First-principles data

amorphous-phase HfSiO4, reaction Hf-O + H2O → Hf-OH + H-O of one molecule with one Hf-O bond, for a single site chosen for its low-energy transition state, bond length 2.01 Å, the Hf under attack bound to 6 O and the departing O to 1 Si and 1 Hf at 103° to that bond | r2SCAN+rVV10 (remark: a learned potential made the glass) | calculated gap of the cell at Γ (before the molecule comes): 4.76 eV | calculated gap of the cell at Γ (with the molecule beside it, before it reacts): 4.68 eV
phosphosilicate glass with one P to eight Si (modelled as Si32P4O74), reaction P-O + H2O → P-OH + H-O of one molecule with one P-O bond, at one 1.56 Å bond picked for a low transition state, with the attacked P bonded to 4 O, and the leaving O to 1 P and 1 Si at an angle of 153° to the bond | PBE0-D3(BJ) on r2SCAN+rVV10 geometries (remark: the glass is a bond-switching model) | calculated gap of the cell at Γ (before the molecule comes): 7.85 eV | calculated gap of the cell at Γ (with the molecule beside it, before it reacts): 7.66 eV | calculated gap of the cell at Γ (in the product): 7.76 eV
amorphous SiBCN with 8% H (modelled as Si28B24N54C8H10), reaction Si-C + NH3 → Si-NH2 + H-C of one molecule with one Si-C bond, at one 1.93 Å bond picked for a low transition state, with the attacked Si bonded to 3 N and 1 C, and the leaving C to 2 B and 2 Si at angles of 95°, 112° and 129° to the bond | r2SCAN+rVV10 (remark: the glass is a bond-switching model; this glass's gap and easiest reactions may be those of defects) | calculated gap of the cell at Γ (before the molecule comes): 2.74 eV | calculated gap of the cell at Γ (with the molecule beside it, before it reacts): 2.71 eV | calculated gap of the cell at Γ (at the transition state): 2.45 eV | calculated gap of the cell at Γ (in the product): 2.71 eV
amorphous-phase Al2O3, reaction Al-O + H2S → Al-SH + H-O of one molecule with one Al-O bond, one bond chosen as representative, 1.77 Å long, coordination 5 O at the attacked Al and 3 Al at the leaving O, angles to the bond at that O 127° and 130° | r2SCAN+rVV10 (remark: a learned potential made the glass; the molecule falls apart with no barrier; the attacked bond doesn't fully break) | calculated gap of the cell at Γ (in the product): 4.10 eV
Si28B6P4O75 glass (a borophosphosilicate with Si, B and P in the atomic proportions 14:3:2), reaction Si-O + NH3 → Si-NH2 + H-O of one molecule with one Si-O bond, attack at the Si of one SiO4 unit, 1.64 Å bond taken as typical, leaving O shared by 2 Si with a bridging angle of 128° | r2SCAN+rVV10 (remark: the glass is a bond-switching model) | calculated gap of the cell at Γ (before the molecule comes): 5.78 eV | calculated gap of the cell at Γ (with the molecule beside it, before it reacts): 5.55 eV | calculated gap of the cell at Γ (at the transition state): 5.47 eV | calculated gap of the cell at Γ (in the product): 5.10 eV
amorphous-phase ZrO2, reaction Zr-O + H2O → Zr-OH + H-O of one molecule with one Zr-O bond, one scissile bond of 2.01 Å selected for a low-lying transition state, with 7 O around the target Zr and 2 Zr around the leaving O, whose other bond is at 150° to it | PBE0-D3(BJ) on r2SCAN+rVV10 geometries (remark: a learned potential made the glass) | calculated gap of the cell at Γ (before the molecule comes): 6.01 eV | calculated gap of the cell at Γ (with the molecule beside it, before it reacts): 5.77 eV
amorphous SiOCN with 11% H (modelled as Si40O40N18C10H14), reaction Si-N + NH3 → Si-NH2 + H-N of one molecule with one Si-N bond, at one 1.73 Å bond picked as typical, with the attacked Si bonded to 2 O, 1 N and 1 C, and the leaving N to 3 Si at angles of 116° and 118° to the bond | r2SCAN+rVV10 (remark: the glass is a bond-switching model) | calculated gap of the cell at Γ (before the molecule comes): 4.68 eV | calculated gap of the cell at Γ (with the molecule beside it, before it reacts): 4.61 eV
hydrogenated amorphous silicon carbonitride (SiCN:H) with 39% H (modelled as Si36N22C28H54), reaction Si-N + CH3OH → Si-OCH3 + H-N of one molecule with one Si-N bond, at one 1.79 Å bond picked for a low product, with the attacked Si bonded to 4 N, and the leaving N to 3 Si at angles of 112° and 127° to the bond | PBE0-D3(BJ) on r2SCAN+rVV10 geometries (remark: the glass is a bond-switching model) | calculated gap of the cell at Γ (before the molecule comes): 5.46 eV | calculated gap of the cell at Γ (with the molecule beside it, before it reacts): 5.49 eV | calculated gap of the cell at Γ (at the transition state): 5.45 eV | calculated gap of the cell at Γ (in the product): 5.52 eV
hydrogenated a-SiC containing 42 atom % H (Si40C44H60 supercell), reaction Si-CH3 + HCl → Si-Cl + CH4 of one molecule with one Si-CH3 bond, at one 1.87 Å bond picked for a low transition state, with the attacked Si bonded to 1 H and 3 C, and the leaving C to 3 H and 1 Si at angles of 107°, 112° and 114° to the bond | PBE0-D3(BJ) on r2SCAN+rVV10 geometries (remark: the glass is a bond-switching model) | calculated gap of the cell at Γ (before the molecule comes): 4.32 eV | calculated gap of the cell at Γ (with the molecule beside it, before it reacts): 4.33 eV | calculated gap of the cell at Γ (at the transition state): 3.53 eV | calculated gap of the cell at Γ (in the product): 4.30 eV
amorphous-phase InGaZnO4, reaction Ga-O + HF → Ga-F + H-O of one molecule with one Ga-O bond, at one 1.92 Å bond picked as typical, with the attacked Ga bonded to 5 O, and the leaving O to 1 Ga, 2 Zn and 1 In at angles of 102°, 105° and 109° to the bond | PBE0-D3(BJ) on r2SCAN+rVV10 geometries (remark: a learned potential made the glass; the molecule falls apart with no barrier; the attacked bond doesn't fully break) | calculated gap of the cell at Γ (in the product): 3.52 eV
amorphous-phase Si4O5N2, reaction Si-O + H2O → Si-OH + H-O of one molecule with one Si-O bond, for one representative 1.62 Å Si–O bond, attacked Si coordinated by 3 O and 1 N, leaving O by 2 Si, Si–O–Si angle 124° | PBE0-D3(BJ) on r2SCAN+rVV10 geometries (remark: a learned potential made the glass; the attacked bond doesn't fully break; a higher saddle may lie on the way) | calculated gap of the cell at Γ (at the transition state): 6.55 eV
amorphous SiO_x (x = 1.5) in a supercell of composition Si44O66, reaction Si-Si + H2O → Si-OH + H-Si of one molecule with one Si-Si bond, at one 2.41 Å bond picked for a low transition state, with the attacked Si bonded to 2 O and 2 Si, and the leaving Si to 4 Si at angles of 97°, 118° and 121° to the bond | PBE0-D3(BJ) on r2SCAN+rVV10 geometries (remark: the glass is a bond-switching model) | calculated gap of the cell at Γ (before the molecule comes): 5.01 eV | calculated gap of the cell at Γ (with the molecule beside it, before it reacts): 5.11 eV | calculated gap of the cell at Γ (at the transition state): 4.12 eV | calculated gap of the cell at Γ (in the product): 4.95 eV
normal-density amorphous SiO2 generated by bond switching, reaction Si-O + HF → Si-F + H-O of one molecule with one Si-O bond, one scissile bond of 1.62 Å selected for a low-lying transition state, with 4 O around the target Si and 2 Si around the leaving O, whose other bond is at 122° to it | r2SCAN+rVV10 (remark: the glass is a bond-switching model; the attacked bond doesn't fully break) | calculated gap of the cell at Γ (at the transition state): 6.19 eV | calculated gap of the cell at Γ (in the product): 6.02 eV
organosilicate glass (SiCOH) with one methyl group to each Si (modelled as Si22C22O33H66), reaction Si-CH3 + HCl → Si-Cl + CH4 of one molecule with one Si-CH3 bond, at one 1.84 Å bond picked as typical, with the attacked Si bonded to 3 O and 1 C, and the leaving C to 3 H and 1 Si at angles of 109°, 112° and 112° to the bond | PBE0-D3(BJ) on r2SCAN+rVV10 geometries (remark: the glass is a bond-switching model) | calculated gap of the cell at Γ (before the molecule comes): 7.60 eV | calculated gap of the cell at Γ (with the molecule beside it, before it reacts): 7.74 eV | calculated gap of the cell at Γ (at the transition state): 6.64 eV | calculated gap of the cell at Γ (in the product): 7.66 eV
amorphous-phase Y2O3, reaction Y-O + HF → Y-F + H-O of one molecule with one Y-O bond, one typical site: 2.21 Å bond, attacked Y with 6 O neighbors, leaving O with 4 Y neighbors, angles to the bond 94°, 106° and 132° | PBE0-D3(BJ) on r2SCAN+rVV10 geometries (remark: a learned potential made the glass) | calculated gap of the cell at Γ (before the molecule comes): 6.05 eV
amorphous-phase Si2N2O, reaction Si-N + NH3 → Si-NH2 + H-N of one molecule with one Si-N bond, a single 1.69 Å bond taken as typical, Si under attack has 1 Si–O and 3 Si–N bonds, leaving N bridges 3 Si with angles of 90° and 156° to the attacked bond | r2SCAN+rVV10 (remark: a learned potential made the glass; the attacked bond doesn't fully break) | calculated gap of the cell at Γ (in the product): 3.21 eV